{"formula": "BaCuP2O7", "sg": "P-1", "xc": "DFT (r2SCAN)", "Ba 5p PDOS per atom integrated over occupied states": 6.0, "DOS-weighted average of E − E_VBM over occupied Ba 5p states [eV]": -10.55, "Cu 3d PDOS per atom integrated over occupied states": 9.2, "DOS-weighted average of E − E_VBM over occupied Cu 3d states [eV]": -1.68, "P 3p PDOS per atom integrated over occupied states": 1.1, "DOS-weighted average of E − E_VBM over occupied P 3p states [eV]": -5.69}